Computed values

According to DFT (r2SCAN), hexagonal Sc4GaAlN2 (space group P-6m2) has a R(450 nm) of 45 %, a R(550 nm) of 49 %, a R(633 nm) of 45 % and a R(650 nm) of 45 %. According to DFT (r2SCAN), trigonal Ba3BiSn2O9 (space group P-3m1) has a R(450 nm) of 17 %, a R(550 nm) of 16 %, a R(633 nm) of 13 % and a R(650 nm) of 12 %. At the DFT (r2SCAN) level, hexagonal Ru9Al3B8 (space group P-62m) shows a R(450 nm) of 48 %, a R(550 nm) of 47 %, a R(633 nm) of 47 % and a R(650 nm) of 47 %. At the DFT (r2SCAN) level, tetragonal Hf5Fe3 (space group P4/mmm) shows a R(450 nm) of 47 %, a R(550 nm) of 49 %, a R(633 nm) of 56 % and a R(650 nm) of 56 %. At the DFT (r2SCAN) level, monoclinic HfTiC (space group C2/m) shows a R(450 nm) of 37 %, a R(550 nm) of 44 %, a R(633 nm) of 49 % and a R(650 nm) of 49 %. At the DFT (r2SCAN) level, tetragonal IrZnIn4 (space group I4/mcm) shows a R(450 nm) of 56 %, a R(550 nm) of 51 %, a R(633 nm) of 48 % and a R(650 nm) of 47 %. According to DFT (r2SCAN), Sr2RhIrZn6 (space group R-3m) has a R(450 nm) of 39 %, a R(550 nm) of 36 %, a R(633 nm) of 38 % and a R(650 nm) of 38 %. According to DFT (r2SCAN), tetragonal V2WRu3 (space group P4/mmm) has a R(450 nm) of 62 %, a R(550 nm) of 63 %, a R(633 nm) of 63 % and a R(650 nm) of 63 %. According to DFT (r2SCAN), tetragonal TiNbSi2Sb2 (space group P4mm) has a R(450 nm) of 55 %, a R(550 nm) of 52 %, a R(633 nm) of 48 % and a R(650 nm) of 48 %. At the DFT (r2SCAN) level, tetragonal Zr2Ni2Sn (space group P42/mnm) shows a R(450 nm) of 53 %, a R(550 nm) of 53 %, a R(633 nm) of 55 % and a R(650 nm) of 56 %. At the DFT (r2SCAN) level, orthorhombic Ca3Zn2Ge3 (space group Cmcm) shows a R(450 nm) of 57 %, a R(550 nm) of 52 %, a R(633 nm) of 53 % and a R(650 nm) of 52 %. According to DFT (r2SCAN), tetragonal Ca2Rh3PtSn4 (space group P-4m2) has a R(450 nm) of 44 %, a R(550 nm) of 52 %, a R(633 nm) of 60 % and a R(650 nm) of 62 %. According to DFT (r2SCAN), orthorhombic LaPt2CuGa2 (space group Cmmm) has a R(450 nm) of 45 %, a R(550 nm) of 54 %, a R(633 nm) of 57 % and a R(650 nm) of 58 %. At the DFT (r2SCAN) level, YCo4Ga (space group F-43m) shows a R(450 nm) of 54 %, a R(550 nm) of 59 %, a R(633 nm) of 55 % and a R(650 nm) of 54 %. According to DFT (r2SCAN), Mg4Ni3Cu (space group P4/mmm) has a R(450 nm) of 55 %, a R(550 nm) of 54 %, a R(633 nm) of 58 % and a R(650 nm) of 59 %. At the DFT (r2SCAN) level, Mg2Al3B10 (space group P6/mmm) shows a R(450 nm) of 48 %, a R(550 nm) of 42 %, a R(633 nm) of 40 % and a R(650 nm) of 41 %. At the DFT (r2SCAN) level, tetragonal FeRh5Ga2 (space group I4/mmm) shows a R(450 nm) of 65 %, a R(550 nm) of 64 %, a R(633 nm) of 64 % and a R(650 nm) of 65 %. According to DFT (r2SCAN), rhombohedral SrCa2Cu9 (space group R-3m) has a R(450 nm) of 54 %, a R(550 nm) of 59 %, a R(633 nm) of 69 % and a R(650 nm) of 72 %. According to DFT (r2SCAN), orthorhombic Ag4Au8In (space group Pmm2) has a R(450 nm) of 53 %, a R(550 nm) of 78 %, a R(633 nm) of 86 % and a R(650 nm) of 87 %. According to DFT (r2SCAN), tetragonal SrNiIn5 (space group P4/mmm) has a R(450 nm) of 70 %, a R(550 nm) of 71 %, a R(633 nm) of 70 % and a R(650 nm) of 69 %. At the DFT (r2SCAN) level, rhombohedral Hf2CS (space group R3m) shows a R(450 nm) of 35 %, a R(550 nm) of 41 %, a R(633 nm) of 46 % and a R(650 nm) of 47 %. According to DFT (r2SCAN), monoclinic La2CuAu (space group P21/m) has a R(450 nm) of 41 %, a R(550 nm) of 59 %, a R(633 nm) of 64 % and a R(650 nm) of 64 %. According to DFT (r2SCAN), monoclinic Sc5O7 (space group C2/m) has a R(450 nm) of 8 %, a R(550 nm) of 6 %, a R(633 nm) of 8 % and a R(650 nm) of 11 %. At the DFT (r2SCAN) level, cubic Sr4YTi3O12 (space group Im-3m) shows a R(450 nm) of 16 %, a R(550 nm) of 13 %, a R(633 nm) of 12 % and a R(650 nm) of 12 %.